Calculated properties

tetragonal Ca₂Au₃Zn₄Sn in P4̄m2, #115
functional: r²SCAN
Au 5d PDOS per atom integrated over occupied states: 9.8
normalized first moment of the occupied Au 5d projected density of states about EF: -5.00 eV
Zn 3d PDOS per atom integrated over occupied states: 10
normalized first moment of the occupied Zn 3d projected density of states about EF: -7.62 eV
Sn 5s PDOS per atom integrated over occupied states: 1.7
normalized first moment of the occupied Sn 5s projected density of states about EF: -7.60 eV

tetragonal TiGaAl₂ in I4/mmm, #139
functional: r²SCAN
Al 3p PDOS per atom integrated over occupied states: 2.2
normalized first moment of the occupied Al 3p projected density of states about EF: -3.57 eV

trigonal KLiSnF₆ in P3̄1c, #163
functional: r²SCAN
F 2p PDOS per atom integrated over occupied states: 5.7
fluorine 2p band centre (filled states only, valence band top at zero): -0.89 eV

tetragonal AgCuIn₂S₄ in I4̄2m, #121
functional: r²SCAN
Ag 4d PDOS per atom integrated over occupied states: 9.8
silver 4d band centre (filled states only, valence band top at zero): -3.45 eV
Cu 3d PDOS per atom integrated over occupied states: 9.7
copper 3d band centre (filled states only, valence band top at zero): -1.52 eV
In 5s PDOS per atom integrated over occupied states: 1.0
indium 5s band centre (filled states only, valence band top at zero): -7.06 eV

orthorhombic strontium peroxide (SrO₂) in Immm, #71
functional: r²SCAN
O 2p PDOS per atom integrated over occupied states: 4.7
oxygen 2p band centre (filled states only, valence band top at zero): -3.04 eV

cubic Cs₄TlPb₃F₁₂ in Im3̄m, #229
functional: r²SCAN
Pb 6s PDOS per atom integrated over occupied states: 1.8
normalized first moment of the occupied Pb 6s projected density of states about EF: -5.97 eV
Pb 6p PDOS per atom integrated over occupied states: 0.7
normalized first moment of the occupied Pb 6p projected density of states about EF: -5.06 eV
F 2p PDOS per atom integrated over occupied states: 5.7
normalized first moment of the occupied F 2p projected density of states about EF: -4.15 eV

rhombohedral Cs₂NaSbF₆ in R3̄m, #166
functional: r²SCAN
F 2p PDOS per atom integrated over occupied states: 5.7
fluorine 2p band centre (filled states only, valence band top at zero): -3.71 eV

trigonal Ba₆As₃Br₂Cl in P3̄m1, #164
functional: r2SCAN+rVV10
Br 4p PDOS per atom integrated over occupied states: 5.8
bromine 4p band centre (filled states only, valence band top at zero): -4.19 eV
Cl 3p PDOS per atom integrated over occupied states: 5.8
chlorine 3p band centre (filled states only, valence band top at zero): -4.62 eV

orthorhombic La₆Co₂Sb in Immm, #71
functional: r²SCAN
Sb 5s PDOS per atom integrated over occupied states: 1.5
normalized first moment of the occupied Sb 5s projected density of states about EF: -9.36 eV
Sb 5p PDOS per atom integrated over occupied states: 3.7
normalized first moment of the occupied Sb 5p projected density of states about EF: -2.70 eV

Tl3In2Br6 in C2/m
functional: r2SCAN+rVV10
Tl 6s PDOS per atom integrated over occupied states: 1.9
normalized first moment of the occupied Tl 6s projected density of states about EF: -5.55 eV
Tl 6p PDOS per atom integrated over occupied states: 0.8
In 5s PDOS per atom integrated over occupied states: 1.4
normalized first moment of the occupied In 5s projected density of states about EF: -4.72 eV
In 5p PDOS per atom integrated over occupied states: 1.3

cubic La₆Sn₂CN in Fm3̄m, #225
functional: r²SCAN
La 5d PDOS per atom integrated over occupied states: 1.9
normalized first moment of the occupied La 5d projected density of states about EF: -1.95 eV
La 4f PDOS per atom integrated over occupied states: 0.2
normalized first moment of the occupied La 4f projected density of states about EF: -1.74 eV
Sn 5s PDOS per atom integrated over occupied states: 1.4
normalized first moment of the occupied Sn 5s projected density of states about EF: -7.18 eV

orthorhombic TiTaMo₄ in Cmmm, #65
functional: r²SCAN
Ti 3d PDOS per atom integrated over occupied states: 2.8
normalized first moment of the occupied Ti 3d projected density of states about EF: -1.63 eV
Ta 5d PDOS per atom integrated over occupied states: 3.9
normalized first moment of the occupied Ta 5d projected density of states about EF: -2.20 eV
Mo 4d PDOS per atom integrated over occupied states: 5.3
normalized first moment of the occupied Mo 4d projected density of states about EF: -2.23 eV

orthorhombic TlRa₂Ca₃Cu₄O₁₁ in Pmm2, #25
functional: r²SCAN
Tl 6s PDOS per atom integrated over occupied states: 0.9
normalized first moment of the occupied Tl 6s projected density of states about EF: -4.90 eV
Tl 6p PDOS per atom integrated over occupied states: 0.8
normalized first moment of the occupied Tl 6p projected density of states about EF: -2.21 eV
Cu 3d PDOS per atom integrated over occupied states: 9.2
normalized first moment of the occupied Cu 3d projected density of states about EF: -2.79 eV

HfWGa in Pmmn
functional: r²SCAN
Hf 5d PDOS per atom integrated over occupied states: 3.0
normalized first moment of the occupied Hf 5d projected density of states about EF: -1.92 eV
W 5d PDOS per atom integrated over occupied states: 5.0
normalized first moment of the occupied W 5d projected density of states about EF: -2.70 eV
Ga 4s PDOS per atom integrated over occupied states: 1.1
normalized first moment of the occupied Ga 4s projected density of states about EF: -7.23 eV

alpha-SnS in Pnma
functional: r2SCAN+rVV10
Sn 5s PDOS per atom integrated over occupied states: 1.8
tin 5s band centre (filled states only, valence band top at zero): -5.75 eV
Sn 5p PDOS per atom integrated over occupied states: 1.8
S 3p PDOS per atom integrated over occupied states: 4.6
sulfur 3p band centre (filled states only, valence band top at zero): -3.26 eV

Sc6RhCu2 in Immm
functional: r²SCAN
Sc 3d PDOS per atom integrated over occupied states: 1.9
normalized first moment of the occupied Sc 3d projected density of states about EF: -1.39 eV
Rh 4d PDOS per atom integrated over occupied states: 8.4
normalized first moment of the occupied Rh 4d projected density of states about EF: -2.73 eV
Cu 3d PDOS per atom integrated over occupied states: 9.7
normalized first moment of the occupied Cu 3d projected density of states about EF: -3.57 eV

hexagonal VMnGa in P6₃/mmc, #194
functional: r²SCAN
V 3d PDOS per atom integrated over occupied states: 3.9
normalized first moment of the occupied V 3d projected density of states about EF: -2.01 eV
Mn 3d PDOS per atom integrated over occupied states: 5.6
normalized first moment of the occupied Mn 3d projected density of states about EF: -3.20 eV
Ga 4s PDOS per atom integrated over occupied states: 1.3
normalized first moment of the occupied Ga 4s projected density of states about EF: -7.45 eV

tetragonal MgIn₂CrF₆ in I4/mmm, #139
functional: r2SCAN+U
In 5s PDOS per atom integrated over occupied states: 1.8
indium 5s band centre (filled states only, valence band top at zero): -2.99 eV
In 5p PDOS per atom integrated over occupied states: 0.5
indium 5p band centre (filled states only, valence band top at zero): -6.02 eV
Cr 3d PDOS per atom integrated over occupied states: 4.3
chromium 3d band centre (filled states only, valence band top at zero): -1.88 eV

tetragonal Ca₂Pt₇AlSi₃ in I4̄m2, #119
functional: r²SCAN
Pt 5d PDOS per atom integrated over occupied states: 9.1
normalized first moment of the occupied Pt 5d projected density of states about EF: -3.88 eV
Al 3p PDOS per atom integrated over occupied states: 2.2
normalized first moment of the occupied Al 3p projected density of states about EF: -4.79 eV
Si 3p PDOS per atom integrated over occupied states: 3.0
normalized first moment of the occupied Si 3p projected density of states about EF: -4.08 eV

orthorhombic Y₆Ni₂Ga in Immm, #71
functional: r²SCAN
Y 4d PDOS per atom integrated over occupied states: 2.1
normalized first moment of the occupied Y 4d projected density of states about EF: -1.52 eV
Ni 3d PDOS per atom integrated over occupied states: 8.9
normalized first moment of the occupied Ni 3d projected density of states about EF: -2.09 eV
Ga 4s PDOS per atom integrated over occupied states: 1.2
normalized first moment of the occupied Ga 4s projected density of states about EF: -6.24 eV

monoclinic Ca₅Sb₂ in C2/c, #15
functional: r2SCAN+rVV10
Sb 5s PDOS per atom integrated over occupied states: 1.8
normalized first moment of the occupied Sb 5s projected density of states about EF: -9.66 eV
Sb 5p PDOS per atom integrated over occupied states: 4.9
normalized first moment of the occupied Sb 5p projected density of states about EF: -2.84 eV

trigonal La₃Mg₂Ga in P3̄m1, #164
functional: r²SCAN
Ga 4p PDOS per atom integrated over occupied states: 2.2
normalized first moment of the occupied Ga 4p projected density of states about EF: -1.31 eV

CuAu2F6 in C2/c
functional: r²SCAN
Cu 3d PDOS per atom integrated over occupied states: 9.1
copper 3d band centre (filled states only, valence band top at zero): -2.16 eV
Au 5d PDOS per atom integrated over occupied states: 9.0
gold 5d band centre (filled states only, valence band top at zero): -2.75 eV
F 2p PDOS per atom integrated over occupied states: 5.6
fluorine 2p band centre (filled states only, valence band top at zero): -3.77 eV

orthorhombic LaMgNiGa₂ in Imm2, #44
functional: r²SCAN
Ga 4s PDOS per atom integrated over occupied states: 1.2
normalized first moment of the occupied Ga 4s projected density of states about EF: -6.23 eV
Ga 4p PDOS per atom integrated over occupied states: 2.5
normalized first moment of the occupied Ga 4p projected density of states about EF: -2.32 eV